Formula & Symmetry & System & Theory & Remark & Result \\
\hline
BiGaO3 & P21/c, #14 & - & r2SCAN meta-GGA & - & theoretical largest energy gap near the Fermi level 3.574 eV; theoretical E_gap (HOMO-LUMO) 3.574 eV \\
Ag2H2F5 & Immm & (010) surface, 7.2 Å film & DFT (PBEsol) & - & theoretical bandgap 0.0 eV \\
Mn2FeB2 & P4/mbm, #127 & - & DFT-LDA & - & density of states N(E) averaged over approximately EF ± 0.4 eV 0.703 states/eV per atom; spin polarisation near the Fermi level 22.43 %; maximum local spin moment 2.066 μB \\
Ni5GaAs & P4/mmm, #123 & - & DFT-LDA & - & density of states N(E) averaged over approximately EF ± 0.4 eV 0.446 states/eV per atom \\
HfNi2Si2 & I4/mmm, #139 & Na substituting for Hf (NaHf), 1 in 5 & DFT (PBEsol) & - & substitutional energy 2.8 eV \\
Ba5RhAu2 & Pbam, #55 & - & r2SCAN+SOC & - & theoretical bandgap 0.0 eV \\
Sc3Pt2Au & P4/mmm, #123 & Cu substituting for Pt (CuPt), 1 in 8 & HSE06 hybrid DFT & - & density of states N(E) averaged over approximately EF ± 0.4 eV 0.457 states/eV per atom \\
MgPt5P & P4/mmm, #123 & Ag substituting for Mg (AgMg), 1 in 4 & SOGGA & - & density of states N(E) averaged over approximately EF ± 0.4 eV 0.513 states/eV per atom \\
Hf2TiRh3 & P4/mmm, #123 & - & optB88-vdW & doubtful: it includes the strain energy of another functional's geometry & heat of formation -0.9 eV per atom \\
AuAsTe & P21/c & (001) surface, 12.9 Å film & DFT (PBEsol) & - & density of states N(E) averaged over approximately EF ± 0.2 eV 0.401 states/eV per atom \\
nickel monosilicide & Pmmn, #59 & Co substituting for Si (CoSi), 12.5% Co & DFT (PBEsol) & - & a 2.950 Å; unit cell dimension b 3.154 Å; c 4.764 Å; average nearest-neighbor distance at the 6-coordinate dopant site 2.424 Å; change in average atomic volume -2.088 % \\
KYO2(11-20) & P63/mmc, #194 & 3.4 Å film & DFT (PBEsol) & - & E_vac − E_VBM 3.9 eV \\
Ba5Sr4Mg & P4/mmm & (101) surface, 12.9 Å film & BEEF-vdW & - & workfunction 2.6 eV \\
V3GaC2 & P63/mmc, #194 & Sn substituting for Ga (Sn_Ga), 1 in 8 & DFT (PBEsol) & - & substitutional energy 0.7 eV \\
Pb3S2I2 & - & (110)-cut slab, about 12 Å thick (on the ordered crystal's own axes) & DFT (PBEsol) & - & EA 3.7 eV \\
FrK3Cl4 & Cmmm & Ba substituting for K (site 1 of 2), 1 in 12 & r2SCAN meta-GGA & - & a 9.455 Å; unit cell dimension b 13.22 Å; c 4.613 Å; average nearest-neighbor distance at the 6-coordinate dopant site 3.070 Å; change in average atomic volume 3.151 % \\
Sr3Ca3SnS8 & R-3m & Sc substituting for Ca, 1 in 6 & r2SCAN meta-GGA & - & theoretical largest energy gap near the Fermi level 1.143 eV; theoretical E_gap (HOMO-LUMO) 0.000 eV \\
ZrPtSi & P31m, #157 & Bi substituting for Si (BiSi) (next to 3 Pt and 6 Zr), 1 in 9 & PET-OMAD-S (machine-learned potential) & - & substitutional energy 2.8 eV \\
AlB4N5 & I-4, #82 & neutral N vacancy (VN) (3-fold site), 30-atom cell, from the pure elements & r2SCAN meta-GGA & - & E_f 5.8 eV \\
KBiSSe(11-20) & R3m, #160 & 4.2 Å film & HSE12s & - & theoretical min. direct gap 2.949 eV \\
ordered CdSe0.75Te0.25 & P3m1, #156 & neutral interstitial Cd (Cd_i), 48-atom cell & DFT (PBEsol) & - & theoretical E_gap (HOMO-LUMO) 0.000 eV \\
CsCuSe(100) & Cmcm, #63 & 5.4 Å film & HISS+SOC & - & E_vac − E_VBM 3.2 eV \\
Ag3Cu2Al3 & P3m1, #156 & neutral Cu vacancy (VCu) (next to 3 Al and 9 Cu), 32-atom cell, from the pure elements & MACE-MPA-0 (machine-learned potential) & - & E_f 0.9 eV \\
Cu2Fe2Co2Sn3Ge & Pmm2, #25 & - & PET-OMat-S (machine-learned potential) & - & Voigt–Reuss–Hill shear modulus 62.43 GPa; modulus of elasticity (Hill average) 156.2 GPa; highest Γ-point phonon frequency of the simulation cell 281.3 1/cm; mixing energy relative to CuFeCoGe2 and CuFeCoSn2 in the Pmma structure 19.28 meV atom⁻¹; Hill-averaged Poisson ratio 0.251; longitudinal wave speed cL in a polycrystal 4.659 km s⁻¹ \\